Within PBEsol on rescaled r2SCAN geometries, Ar bound to the Al vacancy in IrAl in Pm-3m, cubic (Ar coordinated by 8 Ir and 6 Al) (remark: not checked against measurements; the real crystal is probably full of vacancies, unlike this ideal one; the small cell strains the interstitial, raising its energy) is found to have a ZPE-uncorrected E_bind(Ar_i–vacancy) with attraction taken as positive of 7.36 eV and an Ar–vacancy binding energy (relative to interstitial Ar, positive for attraction, with r2SCAN ZPE correction) of 7.37 eV.
Within PBEsol on rescaled r2SCAN geometries, Ar bound to the Ta vacancy in Ta2N in P-31m, trigonal (Ar coordinated by 4 N and 5 Ta) (remark: not checked against measurements; the lowest interstitial has a host atom off its site, which may take a high barrier to reach; in the undisturbed crystal it would dissolve less, bind to vacancies more strongly and perhaps move faster) is found to have a ZPE-uncorrected E_bind(Ar_i–vacancy) with attraction taken as positive of 6.49 eV and an Ar–vacancy binding energy (relative to interstitial Ar, positive for attraction, with r2SCAN ZPE correction) of 6.49 eV.
Within r²SCAN, Ar bound to the Ti vacancy in TiAl3 in I4/mmm, tetragonal (argon with 12 Al in its first coordination shell) (remark: not checked against measurements; the lowest interstitial has a host atom off its site, which may take a high barrier to reach; in the undisturbed crystal it would dissolve less, bind to vacancies much more strongly and perhaps move faster) is found to have a ZPE-uncorrected E_bind(Ar_i–vacancy) with attraction taken as positive of 3.38 eV and an E_bind(Ar_i–vacancy) incl. ZPE (attraction positive) of 3.37 eV.